Simulation summary

According to r²SCAN+U, Cr₂CuMnO₆ (R3) has a first-neighbor distance r(Mn–O) of 1.91 Å, a first-neighbor distance r(Cr–O) of 1.96 Å and a first-neighbor distance r(Cu–O) of 1.99 Å.

According to r²SCAN+U, O₁₂PuTl₄U₃ (C2/m) has a first-neighbor distance r(U–O) of 2.06 Å, a first-neighbor distance r(Pu–O) of 2.23 Å and a first-neighbor distance r(Tl–O) of 3.05 Å.

At the r²SCAN+U level, Zn2FeAl3O8 (R-3m) shows a first-neighbor distance r(Al–O) of 1.91 Å, a first-neighbor distance r(Zn–O) of 1.95 Å and a first-neighbor distance r(Fe–O) of 2.01 Å.

At the r²SCAN level, F₆KOsTl (C2) shows a first-neighbor distance r(Os–F) of 1.91 Å, a first-neighbor distance r(K–F) of 2.59 Å and a first-neighbor distance r(Tl–F) of 2.70 Å.

According to r²SCAN, BiLi₅O₅ (C2/m) has a first-neighbor distance r(Li–O) of 1.92 Å and a first-neighbor distance r(Bi–O) of 2.07 Å.

At the r²SCAN+rVV10 level, Br₂CeI₄Rb₂ (C2/m) shows a first-neighbor distance r(Ce–Br) of 2.74 Å, a first-neighbor distance r(Ce–I) of 3.02 Å and a first-neighbor distance r(Rb–Br) of 3.47 Å.

According to r²SCAN, In₂MnRh₃ (Cmmm) has a first-neighbor distance r(Mn–Rh) of 2.66 Å and a first-neighbor distance r(Rh–In) of 2.72 Å.

At the r²SCAN level, Y2Pd3Ga5 (Ibam) shows a first-neighbor distance r(Pd–Ga) of 2.47 Å and a first-neighbor distance r(Y–Ga) of 3.08 Å.

According to r²SCAN, AlSe₈W₄ (F-43m) has a first-neighbor distance r(Al–Se) of 2.41 Å and a first-neighbor distance r(W–Se) of 2.47 Å.

According to r²SCAN, Ca5Al5Bi (P-6m2) has a shortest Al–Al bond length of 2.70 Å, a first-neighbor distance r(Ca–Al) of 3.09 Å and a first-neighbor distance r(Ca–Bi) of 3.23 Å.

At the r²SCAN level, B₄DyFe (Pbam) shows a shortest B–B bond length of 1.70 Å, a first-neighbor distance r(Fe–B) of 2.24 Å and a first-neighbor distance r(Dy–B) of 2.58 Å.

According to r²SCAN, In₂Pd₉Zr (P4/mmm) has a first-neighbor distance r(Pd–In) of 2.81 Å, a shortest Pd–Pd bond length of 2.81 Å and a first-neighbor distance r(Zr–Pd) of 2.81 Å.

At the r²SCAN level, CaInNSr (Cmcm) shows a first-neighbor distance r(Ca–N) of 2.41 Å, a first-neighbor distance r(Sr–N) of 2.53 Å and a shortest In–In bond length of 2.90 Å.

According to r²SCAN+rVV10, Rb3CeNp3S8 (R-3m) has a first-neighbor distance r(Np–S) of 2.79 Å, a first-neighbor distance r(Ce–S) of 2.81 Å and a first-neighbor distance r(Rb–S) of 3.34 Å.

At the r²SCAN level, Rb4PbU3O12 (Im-3m) shows a first-neighbor distance r(U–O) of 1.93 Å, a first-neighbor distance r(Pb–O) of 2.47 Å and a first-neighbor distance r(Rb–O) of 3.11 Å.

According to r²SCAN+rVV10, Ce₂CsCuS₃Se (Cmcm) has a first-neighbor distance r(Cu–S) of 2.33 Å, a first-neighbor distance r(Ce–S) of 2.77 Å, a first-neighbor distance r(Ce–Se) of 3.04 Å and a first-neighbor distance r(Cs–S) of 3.46 Å.